DFT results

At the r2SCAN with spin–orbit coupling level, InCrO4F (space group C2/m) shows a magnitude of the valence-band spin splitting of 0.00 meV, a VB spin-splitting coefficient α of 0.00 eV Å, a spin splitting Δ$_{CB}$ of 0.00 meV and a k-linear conduction-band spin-splitting coefficient of 0.00 eV Å.
At the r2SCAN with spin–orbit coupling level, SrTcH$_{9}$ (space group P6$_{3}$/mmc, #194) shows a magnitude of the valence-band spin splitting of 0.00 meV, a VB spin-splitting coefficient α of 0.00 eV Å, a spin splitting Δ$_{CB}$ of 0.00 meV and a k-linear conduction-band spin-splitting coefficient of 0.00 eV Å.
At the r2SCAN with spin–orbit coupling level, ZnSnF$_{4}$ (space group C2/c, #15) shows a magnitude of the valence-band spin splitting of 0.00 meV, a VB spin-splitting coefficient α of 0.00 eV Å, a spin splitting Δ$_{CB}$ of 0.00 meV and a k-linear conduction-band spin-splitting coefficient of 0.00 eV Å.
At the r2SCAN with spin–orbit coupling level, SrSc$_{2}$O$_{4}$ (strontium scandate) (space group C2/c, #15) shows a magnitude of the valence-band spin splitting of 0.00 meV, a VB spin-splitting coefficient α of 0.00 eV Å, a spin splitting Δ$_{CB}$ of 0.00 meV and a k-linear conduction-band spin-splitting coefficient of 0.00 eV Å.
At the r2SCAN with spin–orbit coupling level, RbCu(SO$_{4}$)$_{2}$ (space group P-1, #2) shows a magnitude of the valence-band spin splitting of 0.00 meV, a VB spin-splitting coefficient α of 0.00 eV Å, a spin splitting Δ$_{CB}$ of 0.00 meV and a k-linear conduction-band spin-splitting coefficient of 0.00 eV Å.
At the r2SCAN with spin–orbit coupling level, Cs4TiS4 (space group P42/nmc) shows a magnitude of the valence-band spin splitting of 0.00 meV, a VB spin-splitting coefficient α of 0.00 eV Å, a spin splitting Δ$_{CB}$ of 0.00 meV and a k-linear conduction-band spin-splitting coefficient of 0.00 eV Å.
According to r2SCAN with spin–orbit coupling, SrB$_{12}$H$_{12}$ (strontium closo-dodecaborate) (space group P31c, #159) has a magnitude of the valence-band spin splitting of 0.00 meV and a spin splitting Δ$_{CB}$ of 0.00 meV.
According to r2SCAN with spin–orbit coupling, BaWS$_{4}$ (space group I4$_{1}$/a, #88) has a magnitude of the valence-band spin splitting of 0.00 meV, a VB spin-splitting coefficient α of 0.00 eV Å, a spin splitting Δ$_{CB}$ of 0.00 meV and a k-linear conduction-band spin-splitting coefficient of 0.00 eV Å.
According to r2SCAN with spin–orbit coupling, C$_{19}$H$_{13}$BrO$_{2}$ (space group P2$_{1}$, #4) has a magnitude of the valence-band spin splitting of 0.00 meV and a spin splitting Δ$_{CB}$ of 1 meV.
According to r2SCAN with spin–orbit coupling, C$_{6}$H$_{2}$N$_{2}$S$_{2}$ (space group P-1, #2) has a magnitude of the valence-band spin splitting of 0.00 meV, a VB spin-splitting coefficient α of 0.00 eV Å, a spin splitting Δ$_{CB}$ of 0.00 meV and a k-linear conduction-band spin-splitting coefficient of 0.00 eV Å.
At the r2SCAN with spin–orbit coupling level, epsilon-gallium monotelluride shows a magnitude of the valence-band spin splitting of 0.00 meV, a spin splitting Δ$_{CB}$ of 32 meV and a k-linear conduction-band spin-splitting coefficient of 0.80 eV Å.
At the r2SCAN with spin–orbit coupling level, SOF$_{2}$ (thionyl difluoride) (space group P2$_{1}$/c, #14) shows a magnitude of the valence-band spin splitting of 0.00 meV, a VB spin-splitting coefficient α of 0.00 eV Å, a spin splitting Δ$_{CB}$ of 0.00 meV and a k-linear conduction-band spin-splitting coefficient of 0.00 eV Å.
At the r2SCAN with spin–orbit coupling level, NaTlPbCl6 (space group P-31c) shows a magnitude of the valence-band spin splitting of 0.00 meV, a VB spin-splitting coefficient α of 0.00 eV Å, a spin splitting Δ$_{CB}$ of 0.00 meV and a k-linear conduction-band spin-splitting coefficient of 0.00 eV Å.
According to r2SCAN with spin–orbit coupling, C11H18CdO10 (space group P-1) has a magnitude of the valence-band spin splitting of 0.00 meV, a VB spin-splitting coefficient α of 0.00 eV Å, a spin splitting Δ$_{CB}$ of 0.00 meV and a k-linear conduction-band spin-splitting coefficient of 0.00 eV Å.
At the r2SCAN with spin–orbit coupling level, KLiZnCl$_{4}$ (space group P2$_{1}$/m, #11) shows a magnitude of the valence-band spin splitting of 0.00 meV, a VB spin-splitting coefficient α of 0.00 eV Å, a spin splitting Δ$_{CB}$ of 0.00 meV and a k-linear conduction-band spin-splitting coefficient of 0.00 eV Å.
According to r2SCAN with spin–orbit coupling, KBaBiO$_{4}$ (space group I4mm, #107) has a magnitude of the valence-band spin splitting of 2 meV, a spin splitting Δ$_{CB}$ of 0.00 meV and a k-linear conduction-band spin-splitting coefficient of 0.05 eV Å.
According to r2SCAN with spin–orbit coupling, FrRbSeO3 (space group P-3m1) has a magnitude of the valence-band spin splitting of 0.00 meV, a VB spin-splitting coefficient α of 0.00 eV Å, a spin splitting Δ$_{CB}$ of 0.00 meV and a k-linear conduction-band spin-splitting coefficient of 0.00 eV Å.
At the r2SCAN with spin–orbit coupling level, C13H18N2O (space group P21) shows a magnitude of the valence-band spin splitting of 0.00 meV and a spin splitting Δ$_{CB}$ of 0.00 meV.
According to r2SCAN with spin–orbit coupling, C$_{14}$H$_{8}$N$_{2}$O$_{8}$ (space group P-1, #2) has a magnitude of the valence-band spin splitting of 0.00 meV, a VB spin-splitting coefficient α of 0.00 eV Å, a spin splitting Δ$_{CB}$ of 0.00 meV and a k-linear conduction-band spin-splitting coefficient of 0.00 eV Å.
At the r2SCAN with spin–orbit coupling level, KPbB$_{5}$O$_{9}$ (space group P2$_{1}$/c, #14) shows a magnitude of the valence-band spin splitting of 0.00 meV, a VB spin-splitting coefficient α of 0.00 eV Å, a spin splitting Δ$_{CB}$ of 0.00 meV and a k-linear conduction-band spin-splitting coefficient of 0.00 eV Å.
According to r2SCAN with spin–orbit coupling, PbMo$_{2}$O$_{5}$(SeO$_{3}$)$_{2}$ (space group P-1, #2) has a magnitude of the valence-band spin splitting of 0.00 meV, a VB spin-splitting coefficient α of 0.00 eV Å, a spin splitting Δ$_{CB}$ of 0.00 meV and a k-linear conduction-band spin-splitting coefficient of 0.00 eV Å.
At the r2SCAN with spin–orbit coupling level, Na2TlTaO4 (space group I-42m) shows a magnitude of the valence-band spin splitting of 4 meV, a spin splitting Δ$_{CB}$ of 84 meV and a k-linear conduction-band spin-splitting coefficient of 0.51 eV Å.
According to r2SCAN with spin–orbit coupling, LiSr$_{2}$Al(CN$_{2}$)$_{4}$ (space group C2/c, #15) has a magnitude of the valence-band spin splitting of 0.00 meV, a VB spin-splitting coefficient α of 0.00 eV Å, a spin splitting Δ$_{CB}$ of 0.00 meV and a k-linear conduction-band spin-splitting coefficient of 0.00 eV Å.
At the r2SCAN with spin–orbit coupling level, TiNbO$_{4}$(OH) (space group Pnma, #62) shows a magnitude of the valence-band spin splitting of 0.00 meV, a VB spin-splitting coefficient α of 0.00 eV Å, a spin splitting Δ$_{CB}$ of 0.00 meV and a k-linear conduction-band spin-splitting coefficient of 0.00 eV Å.
At the r2SCAN with spin–orbit coupling level, RbLi2Be2H7 (space group Pnma) shows a magnitude of the valence-band spin splitting of 0.00 meV, a VB spin-splitting coefficient α of 0.00 eV Å, a spin splitting Δ$_{CB}$ of 0.00 meV and a k-linear conduction-band spin-splitting coefficient of 0.00 eV Å.
According to r2SCAN with spin–orbit coupling, Rb$_{3}$BAsP (space group Cc, #9) has a magnitude of the valence-band spin splitting of 0.00 meV and a spin splitting Δ$_{CB}$ of 0.00 meV.
At the r2SCAN with spin–orbit coupling level, KSb$_{4}$F$_{13}$ (space group I4/m, #87) shows a magnitude of the valence-band spin splitting of 0.00 meV, a VB spin-splitting coefficient α of 0.00 eV Å, a spin splitting Δ$_{CB}$ of 0.00 meV and a k-linear conduction-band spin-splitting coefficient of 0.00 eV Å.
According to r2SCAN with spin–orbit coupling, C$_{2}$H$_{6}$K$_{3}$O$_{8}$P (space group P-1, #2) has a magnitude of the valence-band spin splitting of 0.00 meV, a VB spin-splitting coefficient α of 0.00 eV Å, a spin splitting Δ$_{CB}$ of 0.00 meV and a k-linear conduction-band spin-splitting coefficient of 0.00 eV Å.
At the r2SCAN with spin–orbit coupling level, lautarite calcium iodate (space group P2$_{1}$/c, #14) shows a magnitude of the valence-band spin splitting of 0.00 meV, a VB spin-splitting coefficient α of 0.00 eV Å, a spin splitting Δ$_{CB}$ of 0.00 meV and a k-linear conduction-band spin-splitting coefficient of 0.00 eV Å.
At the r2SCAN with spin–orbit coupling level, C$_{3}$H$_{7}$O$_{5}$P (space group P2$_{1}$/c, #14) shows a magnitude of the valence-band spin splitting of 0.00 meV, a VB spin-splitting coefficient α of 0.00 eV Å, a spin splitting Δ$_{CB}$ of 0.00 meV and a k-linear conduction-band spin-splitting coefficient of 0.00 eV Å.
At the r2SCAN with spin–orbit coupling level, Ca$_{4}$Nb$_{2}$O$_{9}$ (space group P-1, #2) shows a magnitude of the valence-band spin splitting of 0.00 meV, a VB spin-splitting coefficient α of 0.00 eV Å, a spin splitting Δ$_{CB}$ of 0.00 meV and a k-linear conduction-band spin-splitting coefficient of 0.00 eV Å.
At the r2SCAN with spin–orbit coupling level, Be(NH$_{3}$)$_{2}$F$_{2}$ (space group P2$_{1}$/c, #14) shows a magnitude of the valence-band spin splitting of 0.00 meV, a VB spin-splitting coefficient α of 0.00 eV Å, a spin splitting Δ$_{CB}$ of 0.00 meV and a k-linear conduction-band spin-splitting coefficient of 0.00 eV Å.